Calculated properties

compound & symmetry & theory & remark & excess enthalpy over a mechanical mixture of Fm$\bar{3}$m MgSe and Fm$\bar{3}$m MgTe [meV/atom] \\
\hline
cubic ordered MgTe$_{0.75}$Se$_{0.25}$ & Pm$\bar{3}$m & BLYP+D3(BJ) & doubtful: the cell and its end members may not have kept one structure & 39.88 \\
Mg4TeSe3 & Pm-3m & hybrid DFT (HSE06) & doubtful: it includes the strain energy of another functional's geometry & 46.30 \\